hexagonal lanthanum oxide, Zr substituting for La (ZrLa), charge 0, spin 1/2, about Cs symmetry, nucleus: La with 7 O at 2.37 to 2.78 Å, 3.53 Å from the atom with the most spin, mean of 2 alike / HSE06 hybrid DFT (remark: hardly checked against measurements for such a metal; this charge is never the stable one; the isotropic part lacks core polarization) / isotropic ¹³⁹La hyperfine coupling a -10.2 MHz / axial ¹³⁹La hyperfine coupling b (A∥ = a + 2b) 0.92 MHz